compound, case, theory, remark, oxygen K-edge photoabsorption cross section at peak 1 of 3 [Mb], O K-edge absorption cross section at the 2nd of 3 peaks [Mb], "σ_peak (O K-edge XAS, peak 3 of 3) [Mb]"
amorphous InGaZnO4, "O atom (neighbours Ga at 1.87 Å (which has 4 O), Zn at 1.93 Å (4 O), In at 2.08 Å (5 O); 2.76 Å from the defect) at an O vacancy (charge +2; the missing O was bonded to 2 In and 1 Zn; nearest metals Zn at 2.0 Å, In at 2.1 Å, In at 2.3 Å, Zn at 2.7 Å and Zn at 3.1 Å), 1 eV broadening, energy scale calibrated to ZnO's measured peak", LAK with a full core hole on r²SCAN geometries, not checked against measurements; a learned potential made the glass, 1.01, 0.91, 0.49